Computed values

When a neutral Te vacancy (6-fold site) in Pd2Te3 [R-3m] (35-atom cell) is calculated with HSE, the DOS within ~0.4 eV of EF is 0.468 states/eV per atom.
We ran HSE12s on ZnZr8N4 [P-1, no. 2] and found that its DOS within ~0.4 eV of EF is 0.446 states/eV per atom.
When F(O) (next to 2 Hf and 1 Nb) in NbHfO4 [P-421m, no. 113] (1 out of 16) is calculated with GGA-PBEsol, the DOS within ~0.4 eV of EF is 0.503 states/eV per atom.
We ran r2SCAN+D3(BJ)-ATM on neutral Zr(In) in Heusler InAu2Zr [Fm-3m, no. 225] (simulation box of 32 atoms) and found that its DOS within ~0.4 eV of EF is 0.392 states/eV per atom.